Calculated properties

At the PET-MAD-S 1.6 (machine-learned potential) level, D022 vanadium trialuminide in I4/mmm, #139 ((001)-plane biaxial strain: +1.2%) shows an atomic volume of 14.7 Å³ per atom.

At the rev-vdW-DF2 level, InAgO in Pma2, #28 shows an atomic volume of 19.1 Å³ per atom.

According to GGA-PBEsol, ordered Ge0.0625Si0.9375 in Amm2, #38 ((010)-plane biaxial strain: -1.6%) has an atomic volume of 19.8 Å³ per atom.

According to MACE-MPA-0 (machine-learned potential), CsLaO2 in P4mm, #99 (remark: doubtful: it relaxed to a cell whose proportions differ from the given one's by over 8%) has an atomic volume of 25.1 Å³ per atom.